Relaxed structures from a DFT study of these cases:
- the reaction In* + F* + Hacnac(g) → In(acnac)* + HF(g) (acnac = 4-iminopent-2-en-2-olate) at a top In atom (originally bonded to 6 F) on InF3(01-12)
- the reaction In(acnac)* + 2 F* → In vacancy + InF2(acnac)(g) (acnac = 4-iminopent-2-en-2-olate) at a top In atom (originally bonded to 6 F) on InF3(01-12)
- the reaction In* + 3 F* → In vacancy + InF3(g) at a top In atom (originally bonded to 6 F) on InF3(01-12)
- the reaction In* + 3 F* + Hacnac(g) → In vacancy + InF2(acnac)(g) + HF(g) (acnac = 4-iminopent-2-en-2-olate) at a top In atom (originally bonded to 6 F) on InF3(01-12)
- the vacancy left by removing a top In atom (originally bonded to 6 F) and 3 F on InF3(01-12)
- the etch reaction InF3(s) + Hacnac(g) → InF2(acnac)(g) + HF(g) (acnac = 4-iminopent-2-en-2-olate) of bulk InF3 (R-3c)
- a top In atom (originally bonded to 6 F) carrying 1 acnac (the surface has 1 F fewer; acnac = 4-iminopent-2-en-2-olate) on InF3(01-12)

They can include metastable forms and reference structures, such as a clean host or a free molecule. Learned potentials proposed many of the starting structures, and made any amorphous part.

A slab (C5F71H8In24NO), relaxed in r2SCAN+rVV10 with the first 24 atoms held:
110
Lattice="11.4597 0 0 5.7299 10.2496 0 0 0 30" pbc="T T F"
F 4.925 1.24 6.003
F 10.655 1.24 6.003
F 7.801 6.435 6
F 13.531 6.436 6
F 10.554 8.828 6.565
F 16.284 8.828 6.565
F 7.689 9.105 6.56
F 13.419 9.105 6.56
F 5.389 3.709 6.727
F 11.118 3.709 6.727
F 2.524 3.971 6.723
F 8.254 3.971 6.723
In 0.406 0.037 7.272
In 6.136 0.037 7.272
F 1.966 1.437 7.312
F 7.696 1.437 7.312
In 3.796 2.465 7.317
In 9.526 2.465 7.317
In 6.662 5.218 7.319
In 12.392 5.218 7.319
F 4.825 6.239 7.313
F 10.555 6.239 7.314
In 9 7.645 7.278
In 14.73 7.645 7.277
F 4.722 0.987 8.48
F 10.472 1.003 8.485
F 7.559 6.716 8.463
F 13.271 6.729 8.46
F 15.356 8.376 9.122
F 6.773 9.563 9.116
F 12.505 9.578 9.117
F 9.455 3.349 9.197
F 3.73 3.352 9.19
F 6.614 4.326 9.199
F 12.347 4.294 9.179
F 9.62 8.332 9.155
F 5.855 6.796 10.543
F 2.996 0.893 10.579
F 8.747 0.887 10.597
F 14.54 5.915 10.569
F 11.583 6.779 10.578
F 5.977 1.783 10.667
F 11.68 1.766 10.725
F 8.785 5.944 10.665
In 6.946 0.002 11.086
In 4.111 2.562 11.088
In 9.821 2.584 11.109
In 6.939 5.126 11.112
In 12.696 5.104 11.069
In 15.516 7.657 11.089
In 6.942 10.238 11.08
In 9.808 7.671 11.158
F 13.665 8.481 11.495
F 5.1 4.303 11.596
F 10.849 4.311 11.593
F 7.967 8.522 11.589
F 10.858 9.411 11.566
F 16.603 9.354 11.561
F 2.333 3.445 11.661
F 8.05 3.477 11.679
F 7.159 0.73 13.031
F 4.293 1.803 13.033
F 13.102 5.847 12.97
F 7.208 5.913 13.038
F 4.39 6.839 12.991
F 1.395 0.629 13.063
F 9.931 1.873 13.08
F 10.083 6.992 13.097
F 12.082 3.362 13.717
F 14.956 9.234 13.704
F 6.371 3.474 13.757
F 9.253 9.271 13.997
F 12.106 8.64 14.509
F 3.451 3.998 14.785
In 13.023 4.872 14.798
F 6.104 8.738 14.846
In 13.474 10.153 14.84
In 4.914 2.503 14.885
In 10.567 2.589 14.926
In 7.203 5.018 14.908
In 15.755 7.692 14.872
In 7.643 10.185 14.926
F 9.036 3.991 14.994
In 10.195 7.743 15.081
F 11.333 5.964 15.195
F 5.582 6.216 15.535
F 14.181 6.44 15.538
F 8.46 6.544 15.516
F 6.109 0.955 15.62
F 11.777 1.056 15.643
F 8.992 1.382 15.62
F 3.251 1.458 15.604
F 6.089 3.716 16.204
F 11.912 3.669 16.198
F 14.609 8.924 16.186
O 8.613 9.078 16.458
H 12.086 7.594 16.936
N 11.145 7.968 17.001
C 8.589 9.333 17.733
H 1.671 0.843 17.828
H 6.48 9.595 17.899
C 10.841 8.375 18.204
C 7.398 10.079 18.241
C 9.609 8.966 18.578
H 12.771 7.742 18.932
C 11.871 8.237 19.291
H 7.389 10.148 19.327
H 9.493 9.214 19.624
H 12.14 9.223 19.673
H 11.458 7.668 20.125

A slab (C5F71H8In24NO), relaxed in r2SCAN+rVV10 with the first 24 atoms held:
110
Lattice="11.4597 0 0 5.7299 10.2496 0 0 0 30" pbc="T T F"
F 4.925 1.24 6.003
F 10.655 1.24 6.003
F 7.801 6.435 6
F 13.531 6.436 6
F 10.554 8.828 6.565
F 16.284 8.828 6.565
F 7.689 9.105 6.56
F 13.419 9.105 6.56
F 5.389 3.709 6.727
F 11.118 3.709 6.727
F 2.524 3.971 6.723
F 8.254 3.971 6.723
In 0.406 0.037 7.272
In 6.136 0.037 7.272
F 1.966 1.437 7.312
F 7.696 1.437 7.312
In 3.796 2.465 7.317
In 9.526 2.465 7.317
In 6.662 5.218 7.319
In 12.392 5.218 7.319
F 4.825 6.239 7.313
F 10.555 6.239 7.314
In 9 7.645 7.278
In 14.73 7.645 7.277
F 4.72 0.985 8.478
F 10.476 1.022 8.492
F 7.555 6.726 8.462
F 13.288 6.719 8.46
F 9.643 8.378 9.115
F 15.356 8.374 9.123
F 12.472 9.549 9.118
F 3.713 3.325 9.206
F 9.428 3.347 9.189
F 6.608 4.304 9.184
F 12.364 4.285 9.179
F 6.764 9.641 9.164
F 5.83 6.748 10.515
F 11.582 6.741 10.493
F 3.013 0.849 10.646
F 8.72 0.843 10.581
F 8.78 5.891 10.601
F 14.513 5.891 10.601
F 5.951 1.738 10.68
F 11.684 1.729 10.804
In 4.094 2.546 11.108
In 9.803 2.539 11.073
In 6.933 5.097 11.097
In 12.671 5.08 11.094
In 9.802 7.621 11.055
In 15.511 7.635 11.08
In 12.65 10.211 11.087
In 6.961 10.212 11.202
F 10.807 4.29 11.521
F 7.958 8.424 11.494
F 13.644 8.44 11.469
F 5.097 4.28 11.595
F 10.866 9.309 11.631
F 16.606 9.312 11.595
F 2.328 3.443 11.707
F 8.033 3.439 11.658
F 10.204 6.808 12.946
F 7.116 0.671 13.04
F 4.314 1.788 13.05
F 9.88 1.843 13.047
F 7.233 5.895 13.012
F 13.009 5.884 13.005
F 4.378 6.795 12.974
F 1.479 0.536 13.194
F 11.981 3.515 13.672
F 14.895 9.184 13.667
F 6.355 3.468 13.759
F 9.006 9.063 13.918
F 12.094 8.63 14.662
F 6.131 8.655 14.738
F 3.391 3.94 14.835
In 13.005 4.904 14.839
In 10.22 7.645 14.821
In 4.319 7.685 14.84
In 4.912 2.488 14.905
In 10.534 2.605 14.861
F 9.06 4.062 14.923
In 7.19 5.018 14.893
In 13.503 10.162 14.851
In 7.672 10.065 15.168
F 11.658 1.037 15.471
F 11.407 6.109 15.496
F 5.574 6.185 15.535
F 14.213 6.45 15.508
F 8.465 6.562 15.453
F 6.145 0.959 15.639
F 3.327 1.362 15.635
F 8.927 1.46 15.612
F 6.103 3.706 16.205
F 11.888 3.666 16.163
F 14.71 8.976 16.167
O 9.588 8.9 16.38
N 7.115 9.801 17.242
H 6.132 10.033 17.332
H 11.629 7.665 17.502
H 12.041 9.375 17.51
C 9.96 9.003 17.619
C 11.37 8.63 17.946
C 7.723 9.746 18.398
C 9.094 9.446 18.59
H 11.545 8.591 19.019
H 5.855 10.052 19.436
H 9.467 9.503 19.603
C 6.924 10.023 19.642
H 1.493 0.741 20.053
H 7.123 9.27 20.405

A slab (C5F71H8In24NO), relaxed in r2SCAN+rVV10 with the first 24 atoms held:
110
Lattice="11.4597 0 0 5.7299 10.2496 0 0 0 30" pbc="T T F"
F 4.925 1.24 6.003
F 10.655 1.24 6.003
F 7.801 6.435 6
F 13.531 6.436 6
F 10.554 8.828 6.565
F 16.284 8.828 6.565
F 7.689 9.105 6.56
F 13.419 9.105 6.56
F 5.389 3.709 6.727
F 11.118 3.709 6.727
F 2.524 3.971 6.723
F 8.254 3.971 6.723
In 0.406 0.037 7.272
In 6.136 0.037 7.272
F 1.966 1.437 7.312
F 7.696 1.437 7.312
In 3.796 2.465 7.317
In 9.526 2.465 7.317
In 6.662 5.218 7.319
In 12.392 5.218 7.319
F 4.825 6.239 7.313
F 10.555 6.239 7.314
In 9 7.645 7.278
In 14.73 7.645 7.277
F 4.719 0.975 8.474
F 10.475 1.01 8.487
F 7.563 6.716 8.465
F 13.305 6.706 8.468
F 9.613 8.403 9.113
F 15.35 8.371 9.128
F 6.78 9.583 9.12
F 12.491 9.557 9.114
F 3.733 3.289 9.24
F 9.417 3.353 9.188
F 6.59 4.311 9.196
F 12.358 4.301 9.184
F 8.712 0.884 10.536
F 5.804 6.73 10.515
F 11.554 6.763 10.466
F 8.764 5.915 10.629
F 14.517 5.886 10.643
F 3.018 0.863 10.68
F 5.901 1.746 10.736
F 11.668 1.761 10.725
In 9.789 2.566 11.085
In 6.925 5.095 11.109
In 12.644 5.114 11.098
In 15.502 7.644 11.092
In 9.784 7.658 11.055
In 6.93 10.233 11.096
In 12.665 10.237 11.077
In 4.067 2.566 11.196
F 10.779 4.322 11.514
F 7.929 8.463 11.503
F 13.657 8.474 11.505
F 10.875 9.346 11.574
F 16.591 9.341 11.551
F 8.001 3.427 11.696
F 2.284 3.459 11.691
F 5.139 4.237 11.738
F 7.173 0.71 13.014
F 9.943 1.806 13.02
F 7.192 5.899 13.007
F 12.947 5.991 12.978
F 4.403 6.91 13.013
F 10.215 6.954 12.961
F 1.37 0.605 13.079
F 4.188 1.863 13.22
F 11.993 3.594 13.655
F 14.975 9.29 13.735
F 9.193 9.394 13.716
F 6.289 3.551 14.292
F 9.24 4.246 14.522
F 3.149 3.97 14.739
F 12.134 8.719 14.673
In 10.538 2.675 14.816
In 12.872 5.076 14.844
In 10.229 7.915 14.796
In 7.79 0.029 14.869
In 7.387 5.193 14.949
In 4.335 7.751 14.907
In 7.696 10.167 14.945
F 6.219 8.712 15.049
In 4.667 2.537 15.115
F 8.486 6.9 15.244
F 11.692 1.065 15.408
F 5.542 6.176 15.489
F 11.334 6.322 15.525
F 14.188 6.537 15.51
F 6.06 0.963 15.562
F 8.91 1.62 15.599
O 2.966 1.465 16.089
F 11.792 3.773 16.152
F 9.203 9.126 16.184
F 14.706 9.072 16.19
F 7.487 4.587 16.849
N 5.099 3.355 17.008
H 5.962 3.915 17.071
C 2.725 1.492 17.401
H 0.675 0.889 17.49
H 7.579 9.805 17.603
C 1.64 0.591 17.899
C 4.514 3.128 18.14
C 3.387 2.272 18.309
H 1.584 0.609 18.984
H 5.947 4.362 19.159
H 3.034 2.18 19.326
C 5.054 3.781 19.379
H 4.292 4.436 19.808
H 5.287 3.024 20.13

A slab (C5F71H8In24NO), relaxed in r2SCAN+rVV10 with the first 24 atoms held:
110
Lattice="11.4597 0 0 5.7299 10.2496 0 0 0 30" pbc="T T F"
F 4.925 1.24 6.003
F 10.655 1.24 6.003
F 7.801 6.435 6
F 13.531 6.436 6
F 10.554 8.828 6.565
F 16.284 8.828 6.565
F 7.689 9.105 6.56
F 13.419 9.105 6.56
F 5.389 3.709 6.727
F 11.118 3.709 6.727
F 2.524 3.971 6.723
F 8.254 3.971 6.723
In 0.406 0.037 7.272
In 6.136 0.037 7.272
F 1.966 1.437 7.312
F 7.696 1.437 7.312
In 3.796 2.465 7.317
In 9.526 2.465 7.317
In 6.662 5.218 7.319
In 12.392 5.218 7.319
F 4.825 6.239 7.313
F 10.555 6.239 7.314
In 9 7.645 7.278
In 14.73 7.645 7.277
F 4.71 0.977 8.477
F 10.465 1.005 8.485
F 7.551 6.728 8.459
F 13.281 6.72 8.462
F 9.616 8.377 9.13
F 15.376 8.361 9.122
F 12.494 9.558 9.106
F 3.73 3.338 9.196
F 9.461 3.345 9.199
F 6.616 4.321 9.195
F 12.358 4.276 9.17
F 6.771 9.62 9.157
F 11.569 6.741 10.512
F 3.001 0.867 10.641
F 8.756 0.866 10.614
F 5.982 1.761 10.642
F 8.781 5.929 10.619
F 14.555 5.892 10.566
F 5.872 6.786 10.552
F 11.704 1.751 10.752
In 4.121 2.549 11.091
In 9.838 2.566 11.102
In 6.947 5.107 11.113
In 12.706 5.094 11.057
In 15.524 7.642 11.093
In 9.806 7.655 11.086
In 12.674 10.227 11.071
In 6.948 10.232 11.171
F 13.641 8.43 11.411
F 5.118 4.278 11.608
F 10.865 4.294 11.593
F 8.003 8.523 11.633
F 16.606 9.336 11.593
F 10.867 9.363 11.584
F 2.347 3.442 11.67
F 8.068 3.459 11.67
F 7.107 0.672 13.019
F 4.333 1.759 13.013
F 13.071 5.837 12.966
F 7.245 5.877 13.035
F 4.41 6.784 12.97
F 10.101 6.912 12.996
F 10 1.865 13.07
F 1.36 0.613 13.204
F 14.838 9.115 13.626
F 12.109 3.314 13.733
F 6.426 3.43 13.762
F 9.156 9.19 14.287
F 12.113 8.51 14.53
F 3.557 4.033 14.664
F 6.014 8.799 14.722
In 13.106 4.832 14.784
In 4.295 7.669 14.843
In 13.422 10.071 14.818
In 4.937 2.468 14.866
In 10.574 2.585 14.936
In 7.209 4.997 14.914
F 9.097 4.036 15.048
In 10.264 7.559 14.959
In 7.543 10.216 15.116
F 11.357 5.846 15.223
F 8.847 1.431 15.4
F 5.614 6.225 15.529
F 14.211 6.428 15.516
F 8.425 6.568 15.492
F 6.064 0.881 15.597
F 3.208 1.537 15.563
O 11.577 1.043 16.088
F 14.689 8.983 16.143
F 12.071 3.64 16.185
F 6.103 3.687 16.199
F 10.364 8.163 16.859
N 7.971 9.392 17.007
H 8.833 8.832 17.073
C 11.332 1.012 17.4
H 9.284 1.623 17.478
H 10.463 2.95 17.609
C 10.248 1.914 17.896
C 7.386 9.621 18.139
C 0.53 0.229 18.307
H 10.182 1.887 18.98
H 8.812 8.378 19.157
H 11.634 0.319 19.324
C 7.926 8.969 19.378
H 7.16 8.325 19.816
H 8.172 9.728 20.124

A molecule (C5F2H8InNO), relaxed in r2SCAN+rVV10:
18
C5F2H8InNO
In -2.507 0.364 0.316
F -3.22 1.441 1.776
F -3.852 -0.399 -0.87
O -1.06 1.414 -0.753
C 0.185 1.097 -0.823
C 1.004 2.033 -1.658
C 0.8 0.005 -0.215
C 0.226 -0.982 0.608
C 1.15 -2.024 1.17
N -1.05 -1.042 0.943
H 0.583 2.074 -2.664
H 0.927 3.039 -1.242
H 2.05 1.741 -1.712
H 1.86 -0.097 -0.394
H 1.626 -1.632 2.073
H 0.612 -2.933 1.438
H 1.94 -2.273 0.464
H -1.274 -1.825 1.541
